Calculated properties

Task: estimate the r2SCAN+rVV10 result for the (1 0 0) facet of orthorhombic Hg2 Mg1 Se3 (No. 44) (Hg2 Mg1 Se3-terminated, with Hg2 Mg1 Se3 beneath, from the bulk band edges).
Answer: E<sub>vac</sub> − E<sub>CBM</sub> 5.33 eV

Task: estimate the HSE06 result for the (111) surface of Cu2MgSiSeS3 (Cm) (ending in S over Si, S and Cu, from the bulk band edges).
Answer: E<sub>vac</sub> − E<sub>CBM</sub> 3.34 eV

Task: estimate the r2SCAN+rVV10 result for the (0001) surface of Ba3V2Se8 (R-3m) (ending in Ba over 3 Se, from the bulk band edges).
Answer: E<sub>vac</sub> − E<sub>CBM</sub> 3.05 eV

Q: What does r2SCAN give for the (10-11) surface of HfNb3O6 (R-3) (ending in O over O and HfNb, from the bulk band edges)?
A: The E<sub>vac</sub> − E<sub>CBM</sub> is 3.06 eV.

Task: estimate the HSE06 result for the (0 0 1) facet of triclinic Cs3 In1 P2 (No. 2) (Cs-terminated, with Cs and P beneath, from the bulk band edges).
Answer: E<sub>vac</sub> − E<sub>CBM</sub> 0.73 eV

Q: What does HSE06 give for the (1 1 0) facet of tetragonal Ag2 Al1 Ga1 S4 (No. 82) (S-terminated, with AgGa beneath, from the bulk band edges)?
A: The E<sub>vac</sub> − E<sub>CBM</sub> is 4.00 eV.

Task: estimate the HSE06 result for the (1 1 0) facet of orthorhombic O7 Pr3 Sb1 (No. 63) (terminated by half a plane of O, with O beneath, from the bulk band edges) (remark: 4f levels left out).
Answer: E<sub>vac</sub> − E<sub>CBM</sub> 2.02 eV

Q: What does r2SCAN give for the (0 1 0) facet of alpha-ZnMoO<sub>4</sub> (O-terminated, with 2 O and Mo beneath, from the bulk band edges)?
A: The E<sub>vac</sub> − E<sub>CBM</sub> is 4.89 eV.

Q: What does r2SCAN+rVV10 give for the (1 0 0) facet of monoclinic Ba4 Cl2 N4 W1 (No. 11) (Ba-terminated, with N beneath, from the bulk band edges)?
A: The E<sub>vac</sub> − E<sub>CBM</sub> is 0.47 eV.

Task: estimate the r2SCAN result for the (010) surface of P2Te2O9 (Cc) (ending in O over Te, from the bulk band edges).
Answer: E<sub>vac</sub> − E<sub>CBM</sub> 4.16 eV

Q: What does r2SCAN give for the (0 0 1) facet of orthorhombic As1 O5 V1 (No. 62) (terminated by 2 O (out of VO<sub>2</sub>), with V (out of VO<sub>2</sub>), O, As, 4 O, As, O, VO<sub>2</sub> and VO<sub>2</sub> beneath, from the bulk band edges)?
A: The E<sub>vac</sub> − E<sub>CBM</sub> is 5.75 eV.

Q: What does HSE06 give for the (100) surface of Rb2BeF4 (Pnma) (ending in Rb over F, from the bulk band edges)?
A: The E<sub>vac</sub> − E<sub>CBM</sub> is -0.83 eV.